Computed values

| crystal | system | method | remark | surface stress along the cell's 6.76 Å edge (positive if tensile) [N/m] | surface stress perpendicular to the cell's 6.76 Å edge (positive if tensile) [N/m] | magnitude of the shear surface stress along the cell's 6.76 Å edge [N/m] |
|---|---|---|---|---|---|---|
| slab model of the monoclinic ZrO2 (-111) surface (P21/c, free-standing, 2 cation layers) | 2 F in place of one O, substitution density 4 per 44 Å² on each surface | r2SCAN+rVV10 | not checked against measurements; it may have no barrier to the lower form; only metastable | -0.56 | -3.17 | 0.66 |